Hf6IrSn2 (space group No. 189), 193Ir Mössbauer spectrum | r2SCAN meta-GGA | Ir quadrupole splitting: 7.18 mm/s | EFG tensor eigenvalue V_zz for Ir: 46.6 ×10²¹ V/m² | asymmetry parameter of the electric field gradient at Ir: 0.00
YAuZn11 (space group No. 12), 197Au Mössbauer spectrum | r2SCAN meta-GGA | Au quadrupole splitting: -0.76 mm/s | EFG tensor eigenvalue V_zz for Au: -6.51 ×10²¹ V/m² | asymmetry parameter of the electric field gradient at Au: 0.77